Computed values

According to scalar-relativistic ωB97M-V, the nitrogen–aluminum neutral-atom pair in isolation (lowest electronic state found, relative to the separate atoms) (remark: not checked against measurements) has a pair interaction energy at an interatomic distance of 0.07 Å of 11772.9 eV, a pair interaction energy at an interatomic distance of 0.1 Å of 6984.9 eV, a pair interaction energy at an interatomic distance of 0.125 Å of 4905.0 eV, a pair interaction energy at an interatomic distance of 0.15 Å of 3622.6 eV, a pair interaction energy at an interatomic distance of 0.2 Å of 2195.5 eV and a pair interaction energy at an interatomic distance of 0.25 Å of 1442.1 eV. According to optB88-vdW//r2SCAN+rVV10, the reaction [C3H4F3S]* + MoO2Cl2 → Cl* + [C3H4F3S]MoO2Cl at a full inhibitor layer of CF3C2H4SH (bound by CF3C2H4SH + NH2* → C3H4SF3* + NH3; 3.4 per nm²), less one molecule per cell, on a-Si3N4 with 4.3 NH2/nm² and 4.3 NH/nm² (1.16 nm² cell) (remark: not checked against measurements; its edge-sharing tetrahedra may be unusually reactive; one patch of a glass that a learned potential made; the reference layer relaxed to a lower form; the slab has a lower form) has a ΔEr for non-interacting reactants going to non-interacting products of 0.52 eV. According to B2GP-PLYP-D3(BJ)//ωB97X-D3(BJ), gas-phase ZnFI fragmenting into ZnI and atomic fluorine (remark: not checked against measurements) has a D_0 of 5.05 eV. At the HSE06 on r2SCAN geometries level, an In atom (bonded to 5 O; 1.92 Å from the defect) at an O vacancy (charge 0; the missing O was bonded to 2 In and 1 Ga; nearest metals Ga at 1.6 Å, In at 1.8 Å, In at 1.9 Å, In at 3.1 Å and Ga at 3.3 Å) in amorphous In-Ga-Zn oxide (In:Ga:Zn = 4:2:3) (remark: such values missed their lab check, which had only other elements; a learned potential made the glass) shows a C_Q(¹¹⁵In) of -138 MHz. At the HSE06 (partly with r2SCAN force constants) + T-matrix and Boltzmann transport level, Br on Si's site in diamond cubic Si (space group Fd-3m) (charge +1, no free-carrier scattering, 1e20 defects/cm³) (remark: the same calculation in r2SCAN missed its lab check on dopants that give free carriers; rough, as its electronic state depends on the k-points) shows a mean rate of pure mass-difference scattering of phonons by defects at 1 THz of 0.097 ns⁻¹, a mean rate of pure mass-difference scattering of phonons by defects at 1.5 THz of 0.60 ns⁻¹, a mean rate of pure mass-difference scattering of phonons by defects at 2 THz of 2.6 ns⁻¹, a mean rate of pure mass-difference scattering of phonons by defects at 3 THz of 61 ns⁻¹, a mean rate of pure mass-difference scattering of phonons by defects at 4 THz of 88 ns⁻¹ and a mean rate of pure mass-difference scattering of phonons by defects at 6 THz of 43 ns⁻¹. According to HSE06 ΔSCF on r2SCAN geometries, Nb on Ga's site in InGaZnO4 (space group P2/m) (Ga and Zn ordered in rows, charge +2, atom: O with 1 Nb at 1.84 Å and 2 Zn at 2.04 Å, 1.8 Å from the defect) (remark: such values missed their lab check) has a ΔEB(O 1s) relative to the same site in the perfect lattice of 1.46 eV and an O 1s core-level binding energy shift relative to the average over O sites in the perfect crystal of 1.52 eV. At the rev-vdW-DF2 level, CH2CHC adsorbed on the Co/Si-terminated CoSi(100) surface shows a shortest C–Si bond length between adsorbate and surface of 1.84 Å, a shortest C–Co bond length between adsorbate and surface of 2.12 Å, a length of the longest C-C bond within the adsorbed species of 1.47 Å and a longest C–H bond in the adsorbed species of 1.10 Å. According to transition-state theory on rev-vdW-DF2//r2SCAN+rVV10, the reaction Ru(EtCp)2 → C14H17Ru* + H* (by C-H scission; Ru(EtCp)2 = bis(ethylcyclopentadienyl)ruthenium) at a full inhibitor layer of 1,2-ethanedithiol (bound by ethanedithiol → C2H5S2* + ½ H2; 3.2 per nm²) on Ru(0001) (clean surface) (1.57 nm² cell, gas at 10 Pa) (remark: not checked against measurements; the inhibitors move aside, over an unknown barrier; with estimated vibrations) has an Arrhenius activation energy of the reaction from the adsorbed state at 250 °C of 0.89 eV, a log10 of the surface reaction rate constant relative to the adsorbed state, k in s⁻¹, T = 250 °C of 4.3 and a lg of the reactive collision probability at the surface at 250 °C of -8.7.